DFT results

* 180° domain boundary on (10-10) in wurtzite BN, zigzag-type domain wall, IDB* configuration, strained biaxially by -2% transverse to the polar axis: r²SCAN (remark: not checked against measurements) wall energy 883.6 mJ/m², change in polarization across the wall 439.2 μC/cm²
* the 180° domain wall on (11-20) in wurtzite AgI, the armchair inversion boundary, at +3% biaxial strain across the polar axis: LDA on r2SCAN+rVV10 geometries (remark: not checked against measurements) wall energy 30.2 mJ/m², barrier for the whole wall to move one step 43.9 mJ/m²
* (010) 180° domain wall in orthorhombic Pca21 Hf₀.₅Zr₀.₅O₂, with the tetragonal pattern reversed and the polar layers in register, which is locally Pbca, cations ordered in planes that alternate along c: HSE06 on r2SCAN+rVV10 geometries (remark: not checked against measurements) wall energy -9.4 mJ/m², barrier for the whole wall to move one step (with oxygen staying in its cation tetrahedron) 510.4 mJ/m²
* the 180° domain wall on (11-20) in R3c LiNb0.750Ta0.250O3, the Y wall, one random arrangement of 220 sites: LDA on r2SCAN+rVV10 geometries (remark: not checked against measurements) wall energy 104 mJ/m², mean barrier for the wall to move one step, held flat 26 mJ/m²
* the 180° domain wall on (010) in polar orthorhombic (Pca21) HfO2, with the tetragonal pattern reversed and the polar layers in register, which is locally Pbca, at +1% biaxial strain across the polar axis: r²SCAN (remark: not checked against measurements) wall energy -3.2 mJ/m², barrier for the whole wall to move one step (with oxygen staying in its cation tetrahedron) 641.3 mJ/m², change in polarization across the wall (with oxygen staying in its cation tetrahedron) 96.6 μC/cm²
* 180° domain boundary on (10-10) in wurtzite GaP, zigzag-type domain wall, IDB* configuration, strained biaxially by +3% transverse to the polar axis: r2SCAN+rVV10 (remark: not checked against measurements) wall energy 210.9 mJ/m², barrier for the whole wall to move one step 463.7 mJ/m², field that removes the barrier for the whole wall to move at 0 K 30 MV/cm, change in polarization across the wall 179.7 μC/cm²
* 180° domain boundary on (10-10) in wurtzite Al₀.₆₆₇Gd₀.₃₃₃N, IDB* boundary (zigzag), random-alloy model with 216 sites, one configuration only: LDA on r2SCAN+rVV10 geometries (remark: not checked against measurements; the walls aren't all flat) wall energy 105 mJ/m², mean barrier for the wall to move one step, held flat 359 mJ/m²
* 180° domain boundary on (31-40) in wurtzite GaN, an IDB* broken by a kink at every 3.5 cells, which steps forward by shifting these kinks along, with both directions across the polar axis strained by +3%: r2SCAN+rVV10 (remark: not checked against measurements) wall energy 316.3 mJ/m², barrier for the whole wall to move one step 123.4 mJ/m², field that removes the barrier for the whole wall to move at 0 K 23 MV/cm, change in polarization across the wall 246.8 μC/cm²
* the 180° domain wall on (10-10) in wurtzite Zn0.750Mg0.250O, the zigzag inversion boundary IDB*, one random arrangement of 216 sites: PBEsol on r2SCAN+rVV10 geometries (remark: not checked against measurements) wall energy 157 mJ/m², mean barrier for the wall to move one step, held flat 211 mJ/m²
* (010) 180° domain wall in orthorhombic Pca21 Hf₀.₁₂₅Zr₀.₈₇₅O₂, tetragonal distortion pattern preserved across the wall, polar layers aligned, single random configuration of 216 sites: r2SCAN on r2SCAN+rVV10 geometries (remark: not checked against measurements; a lower form on the path isn't counted) wall energy 304 mJ/m², mean barrier for the wall to move one step, held flat (with oxygen staying in its cation tetrahedron) 20 mJ/m²
* (010) 180° domain wall in orthorhombic Pca21 Hf₀.₂₅₀Zr₀.₇₅₀O₂, tetragonal order parameter reversed, polar layers in phase, local symmetry Pbca, one randomly generated arrangement with 168 sites: LDA on r2SCAN+rVV10 geometries (remark: not checked against measurements) wall energy -29 mJ/m², mean barrier for the wall to move one step, held flat (with oxygen crossing the cation plane) 234 mJ/m²
* the 180° domain wall on (11-20) in wurtzite ZnO, the armchair inversion boundary, at +3% biaxial strain across the polar axis: r²SCAN (remark: not checked against measurements) wall energy 152.5 mJ/m², barrier for the whole wall to move one step 83.4 mJ/m², change in polarization across the wall 144.0 μC/cm²
* the 180° domain wall on (010) in polar orthorhombic (Pca21) Zr0.821Ce0.179O2, with the tetragonal pattern reversed and the polar layers in register, which is locally Pbca, one random arrangement of 168 sites: LDA on r2SCAN+rVV10 geometries (remark: not checked against measurements) wall energy -19 mJ/m², mean barrier for the wall to move one step, held flat (with oxygen crossing the cation plane) 296 mJ/m²
* the 180° domain wall on (010) in polar orthorhombic (Pca21) ZrO2, with the tetragonal pattern reversed and the polar layers in register, which is locally Pbca, strained across the polar axis by 0% along a and -1.5% along b: HSE06 on r2SCAN+rVV10 geometries (remark: not checked against measurements) wall energy -17.7 mJ/m², barrier for the whole wall to move one step (with oxygen crossing the cation plane) 201.8 mJ/m²
* the 180° domain wall on (21-30) in wurtzite MgTe, an IDB* with a kink every 2½ cells, whose step moves those kinks, at -3% biaxial strain across the polar axis: PBEsol (remark: not checked against measurements) wall energy 94.9 mJ/m², barrier for the whole wall to move one step 66.1 mJ/m², change in polarization across the wall 95.7 μC/cm²
* 180° domain boundary on (11-20) in wurtzite SiC, a-plane (armchair) inversion domain boundary, +2% basal-plane biaxial strain: LDA on r2SCAN+rVV10 geometries (remark: not checked against measurements) wall energy 505.6 mJ/m², barrier for the whole wall to move one step 510.7 mJ/m²
* the 180° domain wall on (10-10) in wurtzite Al0.750Y0.250N, the zigzag inversion boundary IDB*, one random arrangement of 216 sites: r2SCAN+rVV10 (remark: not checked against measurements) wall energy 113 mJ/m², mean barrier for the wall to move one step, held flat 413 mJ/m²
* the 180° domain wall on (11-20) in R3c Li0.909Na0.091NbO3, the Y wall, one random arrangement of 220 sites: r2SCAN on r2SCAN+rVV10 geometries (remark: not checked against measurements) wall energy 173 mJ/m², mean barrier for the wall to move one step, held flat 29 mJ/m²
* 180° domain boundary on (10-10) in wurtzite BeO, zigzag-type domain wall, IDB* configuration, strained biaxially by +2% transverse to the polar axis: r²SCAN (remark: not checked against measurements) wall energy 198.3 mJ/m², barrier for the whole wall to move one step 457.4 mJ/m², change in polarization across the wall 237.2 μC/cm²
* the 180° domain wall on (10-10) in wurtzite Al0.954Sc0.046N, the zigzag inversion boundary IDB*, one random arrangement of 216 sites: r2SCAN on r2SCAN+rVV10 geometries (remark: not checked against measurements) wall energy 223 mJ/m², mean barrier for the wall to move one step, held flat 523 mJ/m²
* 180° domain boundary on (10-10) in wurtzite Al₀.₅₀₀Mg₀.₂₅₀Hf₀.₂₅₀N, IDB* boundary (zigzag), random-alloy model with 216 sites, one configuration only: PBEsol on r2SCAN+rVV10 geometries (remark: not checked against measurements) wall energy 149 mJ/m², mean barrier for the wall to move one step, held flat 201 mJ/m²
* 180° domain boundary on (21-30) in wurtzite ZnSe, an IDB* broken by a kink at every 2.5 cells, which steps forward by shifting these kinks along, with both directions across the polar axis strained by -3%: r²SCAN (remark: not checked against measurements) wall energy 196.5 mJ/m², barrier for the whole wall to move one step 97.3 mJ/m², change in polarization across the wall 124.2 μC/cm²
* 180° domain boundary on (31-40) in wurtzite CuI, an IDB* broken by a kink at every 3.5 cells, which steps forward by shifting these kinks along, with both directions across the polar axis strained by -3%: LDA on r2SCAN+rVV10 geometries (remark: not checked against measurements; a lower form on the path isn't counted) wall energy -20.8 mJ/m², barrier for the whole wall to move one step 61.1 mJ/m²
* the 180° domain wall on (010) in polar orthorhombic (Pca21) Zr0.986Si0.014O2, with the tetragonal pattern kept and the polar layers in register, one random arrangement of 216 sites: r2SCAN on r2SCAN+rVV10 geometries (remark: not checked against measurements; a lower form on the path isn't counted) wall energy 204 mJ/m²
* 180° domain boundary on (10-10) in wurtzite Ga₀.₅₆₅Sc₀.₄₃₅N, IDB* boundary (zigzag), random-alloy model with 216 sites, one configuration only: PBEsol on r2SCAN+rVV10 geometries (remark: not checked against measurements) wall energy 187 mJ/m², mean barrier for the wall to move one step, held flat 224 mJ/m²
* (100) 180° domain wall in orthorhombic Pca21 Zr₀.₇₅Hf₀.₂₅O₂, with the tetragonal pattern reversed and the polar layers in register, cations ordered with one Hf in each 12-atom cell: r2SCAN+rVV10 (remark: not checked against measurements) wall energy 233.8 mJ/m², barrier for the whole wall to move one step (with oxygen crossing the cation plane) 52.7 mJ/m², field that removes the barrier for the whole wall to move at 0 K (with oxygen crossing the cation plane) 3.1 MV/cm, change in polarization across the wall (with oxygen crossing the cation plane) 133.5 μC/cm², expansion across the wall -6 pm
* 180° domain boundary on (11-20) in wurtzite InN, a-plane (armchair) inversion domain boundary, +4% basal-plane biaxial strain: HSE06 on r2SCAN+rVV10 geometries (remark: not checked against measurements) wall energy 181.6 mJ/m², barrier for the whole wall to move one step 131.7 mJ/m²
* 180° domain boundary on (21-30) in wurtzite CuBr, an IDB* broken by a kink at every 2.5 cells, which steps forward by shifting these kinks along, with both directions across the polar axis strained by +3%: PBEsol (remark: not checked against measurements) wall energy 15.7 mJ/m², barrier for the whole wall to move one step 32.2 mJ/m², change in polarization across the wall 54.2 μC/cm²
* 180° domain boundary on (21-30) in wurtzite AlN, IDB* model, kink interval 2½ cells, step mechanism: kink motion: HSE06 on r2SCAN+rVV10 geometries (remark: not checked against measurements) wall energy 282.7 mJ/m², barrier for the whole wall to move one step 198.1 mJ/m²
* 180° domain boundary on (10-10) in wurtzite Al₀.₈₃₃Ca₀.₀₈₃Hf₀.₀₈₃N, IDB* boundary (zigzag), random-alloy model with 216 sites, one configuration only: HSE06 on r2SCAN+rVV10 geometries (remark: not checked against measurements) wall energy 181 mJ/m², mean barrier for the wall to move one step, held flat 398 mJ/m²
* t-BaTiO₃, 180° domain wall, (110) wall plane, with a and b clamped to SrTiO3: HSE06 on r2SCAN+rVV10 geometries (remark: not checked against measurements) wall energy 23.3 mJ/m²
* the 180° domain wall on (31-40) in wurtzite CdS, an IDB* with a kink every 3½ cells, whose step moves those kinks, at -3% biaxial strain across the polar axis: r2SCAN+rVV10 (remark: not checked against measurements) wall energy 165 mJ/m², barrier for the whole wall to move one step 63.4 mJ/m², field that removes the barrier for the whole wall to move at 0 K 22 MV/cm, change in polarization across the wall 119.0 μC/cm²